{"compound": "C4H10N2O2", "space_group": "Pnma", "system": "(100) biaxial strain, ε = +1.6%", "method": "revPBE0", "computed band gap [eV]": 6.94}